Simulation summary

When indium monochloride (Cmcm, #63) is calculated with r2SCAN, the lowest optical phonon at the zone centre (negative if imaginary) is 21.64 cm⁻¹, the mean electronic relative permittivity is 5.868 and the long-wavelength refractive index (mean over directions) is 2.422. When SnGe5 (P3m1, #156) is calculated with r2SCAN, the lowest optical phonon at the zone centre (negative if imaginary) is 49.05 cm⁻¹, the mean lattice thermal conductivity at 300 K is 28.39 W/(m K), the lattice thermal conductivity across the c axis at 300 K is 30.73 W/(m K), the lattice thermal conductivity along the c axis at 300 K is 23.71 W/(m K) and the mean lattice thermal conductivity at 300 K with a single isotope of each element is 31.58 W/(m K). When AlBN2 (P-4m2, #115) is calculated with PBEsol (remark: doubtful), the hole mass (harmonic mean over directions) is 0.710 m_e. We ran PET-OMAD-S (machine-learned potential) on HfMoSi (Fmmm, #69) (remark: without LO-TO splitting) and found that its top optical phonon is 410 cm⁻¹. We ran LDA on ZnGaAlS2O2 (C2, #5) (+2% biaxial strain in the (001) plane, other dimensions held) and found that its energy relative to the unstrained cell is 7.963 meV/atom and its mean in-plane stress, positive in tension is 3.857 GPa. We ran PBEsol on HSE06 bands + spin-orbit coupling on WSTe (R3m) and found that its electron mobility at 300 K (mean over directions) is 327.7 cm²/(V s), its electron mobility at 300 K (in the basal plane) is 351.2 cm²/(V s), its electron mobility at 300 K (along c) is 280.6 cm²/(V s), its hole mobility at 300 K (mean over directions) is 166.3 cm²/(V s), its hole mobility at 300 K (in the basal plane) is 205.0 cm²/(V s) and its hole mobility at 300 K (along c) is 88.79 cm²/(V s). We ran PBEsol on CaBiS2Br (C2/m) (remark: without LO-TO splitting) and found that its top optical phonon is 293 cm⁻¹. We ran r2SCAN+D3(BJ) on sodium monouranate (I4/mmm, #139) and found that its calculated smallest direct gap is 2.431 eV. We ran vdW-DF-cx on ordered CsSr0.5Ca0.5IBr2 (I4/mmm, #139) (remark: without LO-TO splitting) and found that its top optical phonon is 225 cm⁻¹. When Cs2YLuS4 (P-3m1) is calculated with PET-MAD-S 1.6+D3(BJ) (machine-learned potential), the lowest optical phonon at the zone centre (negative if imaginary) is 41.09 cm⁻¹. When ordered PbZnSe0.5S0.5Te (Pm, #6) (on the lattice of Pb2Sn2SeSTe2) is calculated with PET-MAD-S 1.6 (machine-learned potential) (remark: doubtful: a control may not isolate what it is meant to, or may not be quite as described; without LO-TO splitting), the top optical phonon is 316 cm⁻¹. When ordered Mg0.2Hg0.8Se (R3m, #160) is calculated with r2SCAN, the energy of formation is -0.49 eV per atom. We ran optPBE-vdW on RbMgInBr6 (P312, #149) and found that its volume is 35.5 Å³ per atom. We ran rVV10 on ZnSbI (Cmcm) (remark: without LO-TO splitting) and found that its top optical phonon is 210 cm⁻¹. We ran PET-OMAD-S (machine-learned potential) on Sn2BO3Br (P321) and found that its lowest optical phonon at the zone centre (negative if imaginary) is 70.72 cm⁻¹, its mean lattice thermal conductivity at 300 K is 0.916 W/(m K), its lattice thermal conductivity across the c axis at 300 K is 0.998 W/(m K), its lattice thermal conductivity along the c axis at 300 K is 0.752 W/(m K) and its mean lattice thermal conductivity at 300 K with a single isotope of each element is 0.930 W/(m K). When MgSnO2 (I4mm, #107) (+0.5% biaxial strain in the (100) plane) is calculated with B3LYP, the calculated band gap is 3.40 eV.